When an O atom (neighbours Ga at 1.86 Å (which has 3 O), Zn at 1.93 Å (4 O), In at 2.15 Å (5 O); 2.1 Å from the defect) at an O vacancy (charge 0; the missing O was bonded to 3 Ga; nearest metals Ga at 1.7 Å, Ga at 1.9 Å, Ga at 2.4 Å, Ga at 2.8 Å and Zn at 3.3 Å) in non-crystalline InGaZnO4 formed by cooling at 3 kelvin per picosecond is calculated with r2SCAN with a full core hole (remark: such values missed their lab check; a learned potential made the glass), the O K-edge XAS onset shift vs. the same atom in the defect-free structure is -0.36 eV and the shift in the center of gravity of the O K-edge absorption relative to the same atom without the defect is -0.17 eV.